DFT results

Cu_Se defect in a free-standing 2H-WSe2 monolayer was studied in r2SCAN+rVV10, where its most stable charge with Fermi level in mid gap equals 0.00 e.
Within ωB97M-V//r2SCAN+rVV10, the reaction Al* + 3 F* + 2 H(Me2amd)(g) → Al vacancy + AlF(Me2amd)2(g) + 2 HF(g) (Me2amd = N,N'-dimethylacetamidinate) at a top Al atom (originally bonded to 5 F) on α-AlF3(01-12) at its fivefold site (1.92 nm² cell) (remark: r2SCAN+rVV10 missed its lab check on which materials etch) is found to have an overall reaction energy per atom removed of 5.68 eV.
the elementary step *MoBr4 + *AlH2 → *AlH2Br + *MoBr3 on the Mo(110) surface was studied in harmonic transition-state theory on optB88-vdW//rev-vdW-DF2 (remark: the same calculation in rev-vdW-DF2 missed its lab check on barriers; the barrier may be far too high, as the path may not begin at the reactant's lowest pose; only an estimate, as no saddle converged; a reactant or product has no intact minimum), where its log10 of the forward rate constant in s⁻¹ (200 °C, per site at unit coverages) equals 8.4, its log10 of the forward rate constant in s⁻¹ (300 °C, per site at unit coverages) equals 9.0 and its log10 of the forward rate constant in s⁻¹ (400 °C, per site at unit coverages) equals 9.5.
a fully strained (unrelaxed in-plane) epitaxial Mo layer on Al(111) (1 ML coverage) was studied in r2SCAN+rVV10, where its work function equals 5.50 eV, its shortest distance from the first layer to substrate Al equals 2.70 Å, its magnitude of the top layer's Hirshfeld spin moment per atom equals 0.00 μB and its top layer's d-band centre relative to the Fermi level equals -0.01 eV.
Within ωB97M-V//ωB97X-D3(BJ), gaseous Mo(CO)4(N2) (name: tetracarbonyl(dinitrogen)molybdenum) (remark: far from the other functionals) is found to have a vertical ionization energy of 7.98 eV.
Within scalar-relativistic PBE0, the isolated neutral Be–Ar diatomic system (lowest-energy state found, with respect to the isolated atoms) (remark: not checked against measurements) is found to have an interaction energy (2.2 Å apart) of 0.809 eV, an interaction energy (2.4 Å apart) of 0.519 eV, an interaction energy (2.6 Å apart) of 0.322 eV, an interaction energy (2.8 Å apart) of 0.191 eV, an interaction energy (3 Å apart) of 0.108 eV and an interaction energy (3.25 Å apart) of 0.048 eV.
Within r²SCAN, an O atom (bonded to 4 In; 2.54 Å from the defect) at an O vacancy holding two H (charge 0; as two H on metals; the missing O was bonded to 3 In; nearest metals In at 1.9 Å, In at 2.1 Å, In at 2.1 Å, In at 3.7 Å and In at 3.7 Å) in amorphous oxide of In and Ga in the atomic ratio 3:1 (remark: such values missed their lab check; a learned potential made the glass) is found to have a quadrupole coupling C_Q of ¹⁷O of 2.85 MHz and a field-gradient asymmetry η of 0.41.
the cyclic adsorbate cyclo[CH(O)CHCHCHCH] on a W(110) slab was studied in rev-vdW-DF2 (remark: this method missed its lab check), where its formation energy (against H2O(g), CH4(g) and H2(g)) equals 3.15 eV.
Within HISS, an O vacancy near the interface of amorphous Al2O3 on amorphous InGa3Zn2O8 (2.8 Å into the amorphous InGa3Zn2O8 from interface 2, at a site bonded to 3 Ga + 1 Zn) (remark: one site in one model; shallow levels aren't counted; a lower structure may be missing) is found to have a stable charge across the gap of amorphous InGa3Zn2O8 of 2 e.
Within LAK + defect scattering theory, substitutional O (O_Al) in the off-centre configuration in rhodium aluminide (space group Pm-3m, cubic) (remark: not checked against measurements; may not be converged with the cell's size) is found to have a residual resistivity in the dilute limit of 40.8 μΩ cm per at.%.
Within scalar-relativistic MP2, the isolated neutral Ne–S diatomic system (energies in the center-of-mass system, classical scattering by the repulsive branch of the lowest state identified) (remark: not checked against measurements) is found to have a momentum-transfer cross section (at 100 eV) of 2.22 Å², a momentum-transfer cross section (at 300 eV) of 1.29 Å², a momentum-transfer cross section (at 1000 eV) of 0.575 Å² and a momentum-transfer cross section (at 3000 eV) of 0.228 Å².
the aqueous cleavage of the Si-N bond of Si(NH2)3-NHSi(NH2)3 (a cluster model of silicon nitride) by acid hydrolysis with H3O⁺ (3 further explicit waters, etchant at 1 mol/L, associative path) was studied in r2SCAN-D4/SMD//B3LYP-D4 (remark: this method missed its lab check), where its Gibbs energy of the reactant complex relative to the separated reactants (25 °C) equals -49.1 kJ/mol, its Gibbs energy of the first transition state relative to the separated reactants (Si-O forms, 25 °C) equals -15.5 kJ/mol, its Gibbs energy of the first intermediate relative to the separated reactants (adduct, 25 °C) equals -44.1 kJ/mol, its Gibbs energy of the second intermediate relative to the separated reactants (adduct, 25 °C) equals -65.6 kJ/mol, its Gibbs energy of the third transition state relative to the separated reactants (H transfer, 25 °C) equals -62.3 kJ/mol and its Gibbs energy of the third intermediate relative to the separated reactants (adduct, 25 °C) equals -96.2 kJ/mol.